Simulation summary

1. Ba2RuFeO6 [Fm-3m], Mn dopant on a Fe site, 1 in 4: v2-sregTM (remark: not the ground state) DOS near EF (about ±0.4 eV) 0.358 states/eV per atom, spin polarization P close to the Fermi level 46.10 %, cell spin magnetic moment 28.04 μ_B, largest local magnetic moment (spin contribution) 3.746 μ_B